Simulation summary

m-HfO₂ (1̄01) slab in vacuum (P21/c, 8 cation layers), HF adsorbed on both faces, 3 per 35 Å² on each / LDA on r²SCAN+rVV10 geometries (remark: not checked against measurements) / specific surface energy (mean of both faces, relative to the crystal and free HF at 0 K) -1.22 J m⁻² / energy with respect to the bulk monoclinic (P21/c) phase and isolated HF at 0 K -330.0 meV per cation / E_ads per HF on the clean slab (negative if exothermic) -2.117 eV